## Sc₅Si₂S₃(301) slab in C2/m
r2SCAN results
surface energy σ: 0.77 J/m²

## ordered K₀.₅Na₀.₅AlSb₄(101) slab in P2₁/m
r2SCAN+rVV10 results
remark: perhaps lowered by a distortion
surface energy σ: 0.54 J/m²

## CoNiBe₂(112) slab in I4/mmm, spin-unpolarized
r2SCAN results
surface energy σ: 3.20 J/m²

## GaSi₄As(110) slab in P2₁2₁2₁
r2SCAN results
remark: may be polar
surface energy σ: 1.19 J/m²

## RbLi₃Lu₂O₅(130) slab in Cmcm
r2SCAN results
surface energy σ: 0.73 J/m²

## Sc3SbTe2 in Immm, (010) surface
r2SCAN+rVV10 results
surface energy σ: 0.59 J/m²

## Zr₂SiN₄(310) slab in Fd-3m
r2SCAN results
surface energy σ: 1.13 J/m²

## Ti8NbGa2SbH3 in P4/mmm, (001) surface
r2SCAN results
surface energy σ: 1.56 J/m²

## Sb₂O(SO₄)₂(100) slab in C2
PBEsol results
surface energy σ: 0.22 J/m²

## ScGa₂Al(110) slab in P4/mmm
r2SCAN results
surface energy σ: 1.21 J/m²

## ordered ScGa₀.₅Al₂.₅(113) slab in P4/mmm
r2SCAN results
surface energy σ: 1.37 J/m²

## Be₂Mn₂Al₃Ir₅Se₁₆(110) slab in P2/m
r2SCAN results
remark: may be polar
surface energy σ: 0.73 J/m²